First-principles data

According to HSE, Sn on Si's site next to a vacancy of O in alpha-quartz SiO2 (space group P3221) (charge -1, spin 1/2, about C1 symmetry, nucleus: O with 1 Si at 1.58 Å and 1 Sn at 2.02 Å, 2.02 Å from the atom with the most spin) has a ¹⁷O A-tensor eigenvalue of smallest magnitude of -23.6 MHz, an intermediate-magnitude principal value of the ¹⁷O hyperfine tensor of -24.4 MHz, a ¹⁷O principal hyperfine coupling constant (largest in magnitude) of -36.9 MHz and a core contribution to the ¹⁷O Fermi contact term of 2.56 MHz.
According to r2SCAN+rVV10 on rescaled rev-vdW-DF2 geometries, outward diffusion of H at the Rh(110) surface (1.6 H atoms/nm², from its most stable site 2.15 to 4.3 Å deep to that up to 2.15 Å deep) has an effective barrier for the overall process, ZPE not included of 0.36 eV.
According to PBEsol on rescaled r2SCAN geometries, a free-standing (100) slab, 0.61 nm thick, of Al3Sc (space group Pm-3m, #221) (conduction along [010] at 300 K, ordered array of 6 hydrogen adatoms per nm² on the upper face of 3 atomic layers ending in aluminum on both sides) (remark: not checked against measurements) has a ballistic conductance per unit width of 5.25 G₀/nm, a ballistic conductance per unit cross-sectional area of 0.666 ×10¹⁵ S/m², a conductance per unit cross section relative to bulk in the ballistic limit of 1.14, an electrical conductivity normalized to the bulk value for the same constant relaxation time of 0.808 and a ballistic conductance normalized to the clean-film value in the same crystallographic direction of 0.926.
According to transition-state theory on optB88-vdW//r2SCAN+rVV10, H2 adsorbed on a full inhibitor layer of ethanethiol (bound by EtSH → C2H5S* + ½ H2; 6.1 per nm²) on bare Cu(111) slab (supercell area 1.48 nm², p_gas = 10 Pa) (remark: r2SCAN+rVV10 missed its lab check on layers' densities and losses) has a log10 of the fractional coverage of physisorbed or chemisorbed intact molecules in equilibrium with the gas at 250 °C, not counting reactions of -6.1.
According to LDA, Al-doped anatase TiO2 with 4 Al substituting for Ti and 2 oxygen vacancies per 12 formula units (stress-free P1 structure, one SQS configuration, indexed on the ideal anatase cell with a ≤ b) (remark: the same calculation in r2SCAN+rVV10 missed its lab check) has an ω_soft (E ∥ a) of 643 cm⁻¹, an ω_soft (E ∥ b) of 327 cm⁻¹, a frequency of the soft mode polarized along c of 422 cm⁻¹, a soft-mode fraction of the ionic dielectric constant along a of 0.12, a b-axis soft-mode contribution normalized to the b-axis ionic dielectric constant of 0.10 and a soft-mode fraction of the ionic dielectric constant along c of 0.14.
According to PBE0-D3(BJ)//ωB97X-D3(BJ), the gas-phase dissociative electron attachment e⁻ + WMe4 → WMe3⁻ + CH3 (remark: not checked against measurements) has a thermodynamic energy threshold E_thr at 0 K of 2.73 eV.
According to LAK on r2SCAN geometries, a Zn atom (bonded to 4 O; 3.57 Å from the defect) at interstitial H (charge -1; as H on metal; nearest metals Zn at 1.6 Å, In at 2.1 Å, In at 2.9 Å, In at 3.0 Å and In at 3.1 Å) in a-In–Ga–Zn–O with cation ratio In:Ga:Zn = 4:2:3 (remark: such values missed their lab check; a learned potential made the glass; usually not the lowest form at this charge) has a C_Q(⁶⁷Zn) of -29.4 MHz.
At the r²SCAN level, an O atom (bonded to 1 Ga and 3 Zn; 2.94 Å from the defect) at an O vacancy (charge 0; the missing O was bonded to 3 In and 1 Zn; nearest metals Zn at 1.6 Å, In at 2.0 Å, In at 2.3 Å, In at 2.5 Å and Zn at 3.0 Å) in InGaZnO4 in the amorphous state (remark: such values missed their lab check; a learned potential made the glass) shows a ¹⁷O quadrupolar coupling constant C_Q of 2.20 MHz and an electric field gradient asymmetry parameter of 0.65.
According to r2SCAN+rVV10, NH3 adsorbed on fluorinated hexagonal La2O3(0001), with 15.0 F per nm² (molecular adsorption, coverage 0.83 nm⁻²) (remark: one of several forms of this termination; the surface is metastable, as it has a lower form) has an E_def(surface) of 0.07 eV, an adsorbate distortion energy of 0.00 eV, an interaction energy between the deformed adsorbate and the deformed surface of -1.00 eV, a non-local van der Waals contribution to the adsorption energy of -0.10 eV, a ΔE_ZPE on adsorption of 0.08 eV and a maximum adsorbate vibrational wavenumber (harmonic approximation) of 3591 cm⁻¹.
At the HSE level, the Ge-vacancy pair (Ge_Al–Va_O) in sapphire (Al2O3) (defect charge 0, electron spin 1/2, point symmetry ~C1) shows a N↑ − N↓ summed over all Al atoms of 0.35 electrons, a N↑ − N↓ summed over all Ge atoms of 0.26 electrons and a N↑ − N↓ summed over all O atoms of 0.39 electrons.
According to HSE, Ag on Al's site in wurtzite AlN (space group P63mc) (in its lowest form at each charge) (remark: not checked against measurements) has a (0/−) defect level above the top of the valence band of 1.72 eV, a ∂(ε(0/-1) − E_VBM)/∂P of 6 meV/GPa and a pressure coefficient of the (0/-1) transition level relative to the conduction band, as depth below the CBM of 38 meV/GPa.
According to HSE, a Si dangling bond backed by two Si and one Ge near the interface of the HfO2/SiO2 stack on Si0.5Ge0.5(001) strained to Si (interface 1 (upper (001) face of Si0.5Ge0.5 under SiO2), 0.6 Å into Si0.5Ge0.5) (remark: one site in one model; shallow levels aren't counted) has a stable charge state at the VBM of Si0.5Ge0.5 of 0.00 e and a thermodynamically stable charge state at E_F = E_CBM in Si0.5Ge0.5 of -1 e.
According to CCSD(T)//ωB97X-D3(BJ), the vapor-phase elimination of atomic O from Ru(O)H2 to give RuH2 (remark: not checked against measurements; some of this molecule's thresholds have a large triples correction) has a bond strength (BDE, 0 K) of 5.14 eV.
According to ωB97X-D3(BJ), the reactant complex of the gas-phase abstraction Mo(PhEt)2 + H → Mo(cyclo[C(CH2CH2)CHCHCHCHCH])(PhEt) + H2 (doublet; PhEt: ethylbenzene) has an entropy with respect to the infinitely separated reactants (298 K, 1 bar) of -55.4 J/(mol K), a sum of Hirshfeld atomic charges Σq over the fragment from reactant 1 of -0.02 e and a fragment spin population of reactant 1 of 0.04.
According to transition-state theory with Eckart tunneling on ωB97M-V//ωB97X-D3(BJ), the gas-phase oxidative addition Ru(dmbd)(CO)2 + CH3OH → RuH(CH3O)(dmbd)(CO)2 (dmbd: 2,3-dimethylbutadiene) (remark: this method missed its lab check on rates; part of the path wasn't followed, so the barrier may be higher; may be far slower at low pressure) has a log10(k_∞/cm³ molecule⁻¹ s⁻¹) at 100 °C of -26.2, a log10(k_∞/cm³ molecule⁻¹ s⁻¹) at 200 °C of -23.9, a log10(k_∞/cm³ molecule⁻¹ s⁻¹) at 300 °C of -22.3 and a log10(k_∞/cm³ molecule⁻¹ s⁻¹) at 400 °C of -21.2.
According to r²SCAN, a F interstitial in wurtzite BeO (at the global minimum of its migration energy profile) (remark: a rival form or path lies close; not checked against measurements) has a lowest principal value of the elastic dipole tensor for q = -1, E_F = E_VBM (positive = expansive) of 16.9 eV, an intermediate principal component of the defect elastic dipole in charge state -1, Fermi energy at the valence-band maximum, positive for a defect that expands the host of 19.7 eV and a most positive principal value of the elastic dipole tensor for charge state -1, Fermi level pinned at the VBM (positive for an expansive defect) of 19.7 eV.
At the r²SCAN level, an O-vacancy center plus extra F in the near-interface region of the HfO2/Si(001) structure (0.3 Å into the amorphous HfO2 from interface 1, the upper (001) face of Si against HfO2) (remark: one site in one model; a metastable level in HSE06; the same calculation in HSE06 missed its lab check) shows a (0/-1) charge transition level above the Si VBM of 0.51 eV.
At the LAK + Boltzmann transport with a constant mean free path level, Y2B3C2 (space group Cmmm, #65) (relaxed using the r2SCAN functional, a the shortest axis and b the longest) (remark: the same calculation in r2SCAN missed its lab check; a component's sign depends on the scattering that is assumed) shows an ordinary R_H at 295 K (H ∥ a, low-field limit, negative if electron-like) of -1.04 ×10⁻¹⁰ m³/C, an ordinary R_H (B ∥ b, B → 0, 295 K) of -1.67 ×10⁻¹⁰ m³/C, a weak-field ordinary Hall constant at 295 K for a c-axis field (positive if hole-like) of 2.55 ×10⁻¹⁰ m³/C and an orientation-averaged normal Hall coefficient at 295 K (low field, negative for n-type conduction) of -0.054 ×10⁻¹⁰ m³/C.
At the r²SCAN level, Ti at the Σ17 (530)[001] symmetric tilt grain boundary in bcc Mo (one solute atom per 0.87 nm²) (remark: this method missed its lab check) shows a solute segregation energy to the lowest-energy site from a substitutional site in bulk Mo (negative if bound) of 0.08 eV.
According to CCSD(T)//ωB97X-D3(BJ), the gas-phase reaction e + C(OH) → C⁺ + OH + 2e (remark: not checked against measurements) has a thermodynamic energy threshold E_thr at 0 K of 16.64 eV.
At the ωB97X-D3(BJ) level, gaseous InMe2(OPh)⁻ (doublet, anion of: dimethyl(phenoxo)indium) shows a distance from central In to ligand C of 2.204 Å, an In–O separation of 2.164 Å, a C–In–C valence angle of 114 deg, a narrowest C–In–O angle of 98 deg and a largest ∠C–In–O of 102 deg.
At the r2SCAN+rVV10 level, a bilayer of WSSe (S-W-Se from the bottom) on WSSe (Se-W-S from the bottom) with its upper layer shifted 5/12 of the cell's long diagonal from AbA AbA stacking (sites lettered from the bottom, anions in capitals, AbA BcB is at 1/3) (remark: not checked against measurements) shows a total energy minus that of the AbA BcB stacking sequence of 8.68 meV per unit cell, a d_int (distance between the layers' facing atomic planes) of 3.149 Å and a potential step (top vacuum minus bottom vacuum) of -41.4 mV.
At the ωB97X-D3(BJ) level, gaseous WF(NH2)⁻ (quartet, anion of: amidofluorotungsten) shows a zero-point energy E_ZP of 0.688 eV, a minimum harmonic frequency ω_min of 45 cm⁻¹ and a highest ν_harm of 3577 cm⁻¹.
According to r²SCAN, Al0.75Sc0.25N (wurtzite), Gd content 12.5% of cation sites (zero pressure, single Al30Sc12Gd6N48 SQS realization, uniform (no nucleation or domain walls) switching through the layered hexagonal structure) (remark: the same calculation in r2SCAN+rVV10 missed its lab check; real films switch at far lower fields) has an intrinsic E_c from the steepest slope of the path (forward) of 17.5 MV/cm and an intrinsic E_c from the steepest slope of the path (backward) of 18.1 MV/cm.
According to HSE, a Si dangling bond (backed by three Si, a centre of the Pb family) near the interface of SiO2 on Si(001) (model 4) (1.3 Å into the Si from interface 1) (remark: one site in one model; this method missed its lab check) has an A_iso(29Si) of the atom with the highest spin population, q = 0 of -253.5 MHz.
At the RPBE//rev-vdW-DF2 level, VAl3(1 1 0) (space group I4/mmm, #139) (outer planes as cut: AlV/Al2/AlV/Al2 at depths of 0.0/1.3/2.7/4.0 Å, axes: 3.8 × 3.8 × 8.3 Å) (remark: not checked against measurements) shows a surface energy σ (at mid-range chemical potentials) of 2.18 J/m2.
According to GGA-PBEsol, HfO2 (Pca2₁) doped with Ti at 6.25% of the cation sublattice (biaxially strained (-2%) (001) film, one Hf30Ti2O64 special quasi-random supercell, monodomain state, direction 1 the long axis and direction 3 the polar axis, with P measured from fluorite) (remark: not checked against measurements) has an e33 of -0.69 C/m2, an e31 of -1.06 C/m2, an e32 of -1.55 C/m2, an e15 of -0.08 C/m2 and an e24 of 0.88 C/m2.
According to PBE0-D3(BJ)//ωB97X-D3(BJ), the gas-phase ion-pair formation e⁻ + dmap → CH2NMe2⁻ + MeCHO⁺ + e⁻ (parent molecule: 1-dimethylamino-2-propoxyl radical) (remark: not checked against measurements) has a thermodynamic energy threshold E_thr at 0 K of 10.55 eV.
At the optB88-vdW//rev-vdW-DF2 level, cubic V3Si shows an enthalpy of formation at 298 K (harmonic approximation) of -0.403 eV atom⁻¹.
According to LAK on r2SCAN geometries, an In atom (neighbours O at 2.10, 2.11, 2.12, 2.14 and 2.15 Å; nearest metal Ga at 2.93 Å; 4.26 Å from the defect) at an O vacancy holding two H (charge +1; as two H on metals; the missing O was bonded to 1 In and 2 Ga; nearest metals Ga at 1.8 Å, In at 2.4 Å, In at 3.1 Å, Ga at 3.3 Å and Ga at 3.4 Å) in amorphous InGaO_x (In/Ga = 1/2) (remark: a learned potential made the glass; the isotropic part lacks core polarization; this form is never the stable one in HSE06) has an isotropic hyperfine constant A_iso of ¹¹⁵In of 18.4 MHz, a ¹¹⁵In A-tensor principal value (smallest by absolute value) of 16.7 MHz, a ¹¹⁵In A-tensor principal value (middle by absolute value) of 16.9 MHz and an A_max(¹¹⁵In) (hyperfine principal value of largest magnitude) of 21.6 MHz.
At the scalar-relativistic LDA level, an isolated system of one neutral sodium atom and one neutral bromine atom (pair energy minus the sum of the isolated-atom energies, lowest state found) (remark: not checked against measurements) shows an interaction energy at a separation of 0.2 Å of 7388.5 eV, an interaction energy at a separation of 0.25 Å of 4657.4 eV, an interaction energy at a separation of 0.3 Å of 3052.0 eV, an interaction energy at a separation of 0.35 Å of 2071.2 eV, an interaction energy at a separation of 0.4 Å of 1454.1 eV and an interaction energy at a separation of 0.45 Å of 1055.1 eV.
According to r2SCAN+rVV10//rev-vdW-DF2, the reaction iPr-dad* → CH3CH(CH3)NCHCNCH(CH3)CH3* + H* on Co/Si-terminated CoSi(100) (iPr-dad: 1,4-diisopropyl-1,4-diazabutadiene) (remark: the same calculation in rev-vdW-DF2 missed its lab check; the energy of spin polarization is rev-vdW-DF2's; the slab's lower magnetic state isn't used) has an activation barrier relative to the adsorbed reactant of 0.52 eV.